DFT results

| compound | symmetry | system | functional | result |
|---|---|---|---|---|
| CdGeI4 | Pm | under uniaxial strain of -2.25% in the [010] direction, other dimensions fixed | PBE+D3(BJ) | calculated band gap 1.7 eV |
| Ba2O6PbSn | P4/mmm | - | PBE | lowest optical phonon at the zone centre (negative if imaginary) 67.84 cm⁻¹ |
| HfPtS4 | P2/m | - | r²SCAN+D3(BJ) | mean electron mass 0.44 m_e |
| C2PtSi2Sn | Imm2 | under uniaxial strain of +2% in the [100] direction, other dimensions fixed | PBE | mean distance to the nearest neighbour 2.026 Å; shortest distance from Pt to its first shell of neighbours 2.395 Å; longest distance from Pt to its first shell of neighbours 2.395 Å |